Simulation summary

Calculations on FeMn3Co2Pt4 (Amm2) with BEEF-vdW (remark: not the ground state; doubtful: it includes the strain energy of another functional's geometry) yield a formation energy of -0.06 eV per atom.
Calculations on copper carbodiimide (CuCN2) (Cmcm, no. 63) with MS0 (remark: doubtful: it includes the strain energy of another functional's geometry) yield a formation energy of 0.40 eV per atom.